Calculated properties

With HSE06 on r2SCAN geometries, we obtain for an In atom (bonded to 6 O; 3.85 Å from the defect) at an O vacancy with two H 4.3 Å away (charge 0; as two H on metals; the missing O was bonded to 4 In; the metals nearest to the vacant site are In at 2.2 Å, In at 2.7 Å, In at 2.7 Å, In at 2.9 Å and Zn at 3.0 Å) in a-InZnO (In:Zn = 1:2) (remark: such values missed their lab check, which had only other elements; a learned potential made the glass; includes a lasting rearrangement of the glass) a ¹¹⁵In quadrupole coupling C_Q (eQV_zz/h) of 212 MHz.
With PBEsol on HSE06 geometries, we obtain for N on O's site next to N on O's site in HfO2 [Pca21] (charge -1, spin 1/2, on the O site with 3 Hf at a mean 2.10 Å and the O site with 4 Hf at a mean 2.18 Å, about C1 symmetry, nucleus: O with 3 Hf at 2.02 to 2.16 Å, 2.71 Å from the atom with the most spin) (remark: this charge is never the stable one; the electron may be partly the host's own) an isotropic part of the ¹⁷O hyperfine tensor of -6.81 MHz, a ¹⁷O dipolar hyperfine coupling T (A∥ = a_iso + 2T) of -5.89 MHz, a ¹⁷O CQ of 1.61 MHz and a net spin within the atom's Voronoi cell of 0.036 electrons.
With r2SCAN, we obtain for a hafnium atom occupying an aluminum lattice site adjacent to hydrogen at an interstitial site in theta-Al₂O₃ (charge -1, Cs symmetry, atom: the defect's H, with 2 Al, 1 Hf and 2 O as neighbours) a highest local vibrational mode (LVM) frequency with only this atom allowed to move of 1701 1/cm, a second-highest vibrational wavenumber from the single-atom partial Hessian (all other atoms frozen) of 1467 1/cm and an Einstein wavenumber along the softest principal axis (all other atoms fixed) of 1286 1/cm.
Calculations on a magnesium atom occupying a silicon lattice site adjacent to a magnesium atom occupying a silicon lattice site in 4H-SiC (on two quasi-cubic Si lattice sites, total spin moment 2 μB in the -2 charge state and 1 μB in the -3 charge state) with HISS + one-dimensional multiphonon theory with HSE06 coupling (remark: the spin is unsure; the pair isn't bound at some charges; from an extrapolated curve; other routes probably dominate; such values missed their lab check badly, and real capture can be far faster) yield a direct multiphonon-emission cross section for valence-band hole capture at 300 K, q = -3 of 2.4e-18 cm².